Simulation summary

Calculations on an isolated W adatom on W(110) with 0.25 ML of Pt substituted into the surface layer with r2SCAN+rVV10 (remark: the added element's arrangement is assumed) yield a distance to the nearest W atom (at the easiest hop's saddle) of 2.32 Å, a height above the clean surface's outermost atom (at the easiest hop's saddle) of 1.82 Å, a Bader charge (at the easiest hop's saddle) of 0.15 e and a magnitude of its Hirshfeld spin moment (at the easiest hop's saddle) of 0.00 μB.

Calculations on an isolated Mo adatom on the clean, W-terminated WC(0001) surface with r2SCAN+rVV10 yield a distance to the nearest W atom (at its lowest site) of 2.52 Å, a height above the clean surface's outermost atom (at its lowest site) of 1.89 Å, a Bader charge (at its lowest site) of -0.06 e and a magnitude of its Hirshfeld spin moment (at its lowest site) of 0.00 μB.